Q: What does r²SCAN+D3(BJ) give for Bi incorporated on the Sn sublattice (site 1 of 2) in trigonal HfSn4Se10 in P-3m1 (Bi doping level: 8.33%)?
A: The unit-cell parameter a is 3.820 angstrom, the cell parameter along the c axis is 31.17 angstrom, the doped-site bond distance d_avg, averaged over the 6 nearest neighbours is 2.839 angstrom and the change in average atomic volume is 0.731 %.